Computed values

We ran DFT (PBEsol) on a Th$_2$Cu(101) slab [I4/mcm] (4.4 Å slab) and found that its work function is 3.26 eV.
When the (0001) surface of Cu3Sn [P63/mmc] (8.5 Å film) is calculated with DFT (LDA) (remark: doubtful), the work function is 4.80 eV.
When a (0001) film of Ag (about 7 Å thick, with In for the outermost Ag) is calculated with PBEsol+D3(BJ), the work function is 3.87 eV.
We ran DFT (r2SCAN) on a (001)-oriented film of CoCu$_2$ (around 11 Å in thickness) and found that its work function is 4.42 eV.